Calculated properties

At the rev-vdW-DF2 level, AlCu(1 1 1) surface (space group No. 12) (outer planes as cut: Cu/Al/Al/Cu2 at depths of 0.0/0.7/0.8/1.1 Å, axes: 12.1 × 4.1 × 6.9 Å) (remark: not checked against measurements) shows a surface energy per unit area of 1.60 J m-2.

According to PBEsol ΔSCF on r2SCAN+rVV10 geometries, a Mg atom (bonded to 10 C, and to O of the surface) of intact adsorbed Mg(EtCp)2 on hydroxylated α-cristobalite SiO2(101) (single silanols, 4.9 OH/nm²) (0.61 nm⁻² coverage) (remark: not checked against measurements) has a core-level Mg 2p3/2 binding-energy shift (relative to Mg bonded to 10 C in gaseous Mg(EtCp)2) of -0.36 eV.